{"formula": "WTa2Se", "sg": "P4/nmm", "xc": "r2SCAN+rVV10", "formation energy [eV/atom]": -0.4}
{"formula": "Ni3LiO6", "sg": "R3", "xc": "r2SCAN+U", "formation energy [eV/atom]": -1.0}
{"formula": "I6BrCl", "sg": "P1", "xc": "r2SCAN+D4", "formation energy [eV/atom]": -0.1}
{"formula": "copper(I) phosphate", "sg": "R3c", "xc": "r2SCAN", "formation energy [eV/atom]": -1.2}